Simulation summary

ZrSi2 (Cmcm), off-center W on Si's site, the 4c Si site whose nearest neighbor is Si at 2.39 Å by RPBE (remark: not checked against measurements) -> E$_f$ − E$_f$,min for W sites, Zr-rich limit bounded by zero native defect formation energy 0.00 eV, E$_f$ − E$_f$,min for W sites, Si-rich limit bounded by zero native defect formation energy 3.55 eV, formation energy above that of the most favorable W site, for chemical potentials at the middle of their allowed range 1.34 eV
NiAl (Pm-3m), W on Al's site by PBEsol (remark: not checked against measurements) -> E$_f$ − E$_f$,min for W sites, Ni-rich limit bounded by zero native defect formation energy 0.00 eV, E$_f$ − E$_f$,min for W sites, Al-rich limit bounded by zero native defect formation energy 0.57 eV, formation energy above that of the most favorable W site, for chemical potentials at the middle of their allowed range 0.00 eV
AlCu (C2/m), aluminum-site tungsten (W$_{\mathrm{Al}}$), 4i Wyckoff site of Al, closest atom Cu at a distance of 2.50 Å, unit cell with β = 125° by RPBE (remark: not checked against measurements) -> E$_f$ − E$_f$,min for W sites, Cu-rich limit bounded by zero native defect formation energy 1.37 eV, E$_f$ − E$_f$,min for W sites, Al-rich limit bounded by zero native defect formation energy 2.17 eV, formation energy above that of the most favorable W site, for chemical potentials at the middle of their allowed range 1.77 eV
Mo$_3$Si (Pm-3n), molybdenum-site tungsten (W$_{\mathrm{Mo}}$) by PBEsol (remark: not checked against measurements) -> E$_f$ − E$_f$,min for W sites, Mo-rich limit bounded by zero native defect formation energy 0.37 eV, E$_f$ − E$_f$,min for W sites, Si-rich limit bounded by zero native defect formation energy 0.00 eV, formation energy above that of the most favorable W site, for chemical potentials at the middle of their allowed range 0.00 eV
RuSi (Pm-3m), ruthenium-site tungsten (W$_{\mathrm{Ru}}$) by r2SCAN (remark: not checked against measurements) -> E$_f$ − E$_f$,min for W sites, Ru-rich limit bounded by zero native defect formation energy 0.00 eV, E$_f$ − E$_f$,min for W sites, Si-rich limit bounded by zero native defect formation energy 0.00 eV, formation energy above that of the most favorable W site, for chemical potentials at the middle of their allowed range 0.00 eV
AlMo$_3$ (Pm-3n), aluminum-site tungsten (W$_{\mathrm{Al}}$) by RPBE (remark: not checked against measurements) -> E$_f$ − E$_f$,min for W sites, Mo-rich limit bounded by zero native defect formation energy 0.00 eV, E$_f$ − E$_f$,min for W sites, Al-rich limit bounded by zero native defect formation energy 2.20 eV, formation energy above that of the most favorable W site, for chemical potentials at the middle of their allowed range 0.94 eV
TiSi (Pnma), W on Ti's site by RPBE (remark: not checked against measurements) -> E$_f$ − E$_f$,min for W sites, Ti-rich limit bounded by zero native defect formation energy 0.99 eV, E$_f$ − E$_f$,min for W sites, Si-rich limit bounded by zero native defect formation energy 0.00 eV, formation energy above that of the most favorable W site, for chemical potentials at the middle of their allowed range 0.00 eV
CoSi$_2$ (Fm-3m), substitutional W (W_Co) in the off-centre configuration by r2SCAN (remark: not checked against measurements) -> E$_f$ − E$_f$,min for W sites, Co-rich limit bounded by zero native defect formation energy 1.78 eV, E$_f$ − E$_f$,min for W sites, Si-rich limit bounded by zero native defect formation energy 0.69 eV, formation energy above that of the most favorable W site, for chemical potentials at the middle of their allowed range 1.16 eV